{"formula": "Cs2LiSbBr6", "sg": "Fm-3m", "xc": "evGW0@PBEsol", "theoretical VBM–CBM gap [eV]": 3.79}
{"formula": "AuTiB", "sg": "Cmcm", "xc": "optB88-vdW", "theoretical VBM–CBM gap [eV]": 0.00}
{"formula": "FeLiCl4", "sg": "I-4", "xc": "r²SCAN", "theoretical VBM–CBM gap [eV]": 2.11}
{"formula": "Cu4PtBa", "sg": "P-6m2", "xc": "r²SCAN", "theoretical VBM–CBM gap [eV]": 0.00}
{"formula": "Si3Ge2Sn", "sg": "P3m1", "case": "-2.4% uniaxial strain along [0001]", "xc": "GGA-PBEsol", "theoretical VBM–CBM gap [eV]": 0.00}
{"formula": "ordered CdS0.8Se0.2", "sg": "R3m", "case": "at 8 GPa", "xc": "BLYP", "theoretical VBM–CBM gap [eV]": 0.93}
{"formula": "NbAl2", "sg": "P6/mmm", "xc": "SCAN", "theoretical VBM–CBM gap [eV]": 0.00}
{"formula": "ordered Zr0.5Ti0.5Te2", "sg": "P2/m", "case": "-3% uniaxial strain along [001]", "xc": "HSE06+D3(BJ)", "theoretical VBM–CBM gap [eV]": 0.00}
{"formula": "Mn3TaGe2C2", "sg": "P3m1", "xc": "PBEsol+DMFT", "theoretical VBM–CBM gap [eV]": 0.00}
{"formula": "ZnCd2SeTe2", "sg": "I-4m2", "case": "+2.4% shear strain between [001] and [100]", "xc": "B1WC", "remark": "doubtful: the k-mesh, or the interpolation on it, may be too coarse", "theoretical VBM–CBM gap [eV]": 1.36}
{"formula": "rock-salt cadmium sulphide", "sg": "Fm-3m", "experiment": "CdS (greenockite, P63mc): band gap = 2.4 eV", "xc": "GGA-PBEsol", "remark": "doubtful: the gap is so narrow that the bands may be crossed or inverted", "theoretical VBM–CBM gap [eV]": 0.13}
{"formula": "A-lanthana", "case": "+0.8% biaxial strain in the (10-10) plane", "experiment": "unstrained La2O3 (hexagonal, P-3m1): band gap = 5.8 eV", "xc": "LAK", "theoretical VBM–CBM gap [eV]": 4.31}